Simulation summary

molybdenum diphosphide (space group Cmc21, #36) by vdW-DF-cx -> density of states within about 0.2 eV of the Fermi level 0.169 states/eV per atom
Pb2SO (space group Pmma) by LDA -> density of states within about 0.2 eV of the Fermi level 0.060 states/eV per atom
Ba2Pt3CuSn4 (space group P-4m2, #115) by r²SCAN+D3(BJ)+SOC -> density of states within about 0.2 eV of the Fermi level 0.468 states/eV per atom
Ir5CoAl4 (space group P4/mmm, #123), 20 GPa by OFR2 -> density of states within about 0.2 eV of the Fermi level 0.396 states/eV per atom, spin polarisation near the Fermi level -48.64 %, largest spin moment on one atom 1.916 μB
YTaGe (space group P4/nmm) by r²SCAN+SOC (remark: doubtful: the average over energy may be far from the value at the Fermi level itself, and can even change the other way) -> density of states within about 0.2 eV of the Fermi level 0.929 states/eV per atom
Nb2Mn (space group P-3m1, #164) by HSE06 -> density of states within about 0.2 eV of the Fermi level 0.500 states/eV per atom
platinum monoboride (space group Cmcm, #63) by MN15-L -> density of states within about 0.2 eV of the Fermi level 0.328 states/eV per atom, mean Fermi velocity 6.148 10⁵ m/s
In6GaBi (space group P4/mmm, #123) by optPBE-vdW -> density of states within about 0.2 eV of the Fermi level 0.472 states/eV per atom
ScHf5 (space group Cm, #8), 1 GPa by PBEsol -> density of states within about 0.2 eV of the Fermi level 0.674 states/eV per atom
Nb3Ta5 (space group P4/mmm, #123) by LDA -> density of states within about 0.2 eV of the Fermi level 1.409 states/eV per atom
BeNi2Si (space group P4/mmm) by GW (G0W0@PBEsol) -> density of states within about 0.2 eV of the Fermi level 0.550 states/eV per atom, mean Fermi velocity 5.006 10⁵ m/s
Ag2InSbSe4 (space group I-4m2, #119) by MS-B86bl -> density of states within about 0.2 eV of the Fermi level 0.254 states/eV per atom
Ti7Te (space group Fm-3m, #225) by PBEsol -> density of states within about 0.2 eV of the Fermi level 1.338 states/eV per atom
FePtNi3 (space group Imm2, #44), with the lattice vectors of FeCoNi3 by HSE03 -> density of states within about 0.2 eV of the Fermi level 0.445 states/eV per atom, spin polarisation near the Fermi level -48.00 %, largest spin moment on one atom 3.248 μB
Mn4Ni5 (space group I4/mmm, #139), +3% isotropic strain within the (001) plane by PBEsol (remark: not the ground state) -> density of states within about 0.2 eV of the Fermi level 0.945 states/eV per atom, spin polarisation near the Fermi level 58.41 %, largest spin moment on one atom 2.898 μB, energy relative to the unstrained cell 13.55 meV/atom, mean in-plane stress, positive in tension 6.030 GPa
1T-Nb2CS2, shear strain of +0.75% between the [1-100] and [0001] directions by rev-vdW-DF2 -> density of states within about 0.2 eV of the Fermi level 0.288 states/eV per atom, energy relative to the unstrained cell 0.058 meV/atom, shear stress 0.149 GPa
NbWSe4 (space group Cm, #8), with the lattice vectors of NbWS4 by LAK -> density of states within about 0.2 eV of the Fermi level 0.405 states/eV per atom
WPt4 (space group I4/m, #87), +1.2% isotropic strain within the (110) plane by r2SCAN -> density of states within about 0.2 eV of the Fermi level 0.822 states/eV per atom, energy relative to the unstrained cell 5.389 meV/atom, mean in-plane stress, positive in tension 4.620 GPa
FeCo3Au3 (space group Cm), +3% uniaxial strain along [100] by r2SCAN -> density of states within about 0.2 eV of the Fermi level 0.606 states/eV per atom, spin polarisation near the Fermi level -58.51 %, largest spin moment on one atom 3.169 μB, energy relative to the unstrained cell 2.703 meV/atom, uniaxial stress, positive in tension 1.906 GPa
LaLuBi2 (space group P4/mmm, #123) by LDA -> density of states within about 0.2 eV of the Fermi level 0.139 states/eV per atom
Pd6NiBi (space group P4/mmm, #123) by r2SCAN -> density of states within about 0.2 eV of the Fermi level 1.012 states/eV per atom, spin polarisation near the Fermi level -49.98 %, largest spin moment on one atom 1.172 μB
V5MnFe4 (space group P4/mmm, #123) by PBEsol -> density of states within about 0.2 eV of the Fermi level 1.192 states/eV per atom, spin polarisation near the Fermi level 57.01 %, largest spin moment on one atom 0.952 μB
NiCu9 (space group Cm, #8), -3% strain along the [001] axis, no transverse cell relaxation by PBEsol -> density of states within about 0.2 eV of the Fermi level 0.370 states/eV per atom, energy relative to the unstrained cell 8.566 meV/atom, uniaxial stress, positive in tension -7.882 GPa
Ca2RhZnO6 (space group C2/m) by LDA -> density of states within about 0.2 eV of the Fermi level 0.613 states/eV per atom, spin polarisation near the Fermi level -2.47 %, largest spin moment on one atom 0.779 μB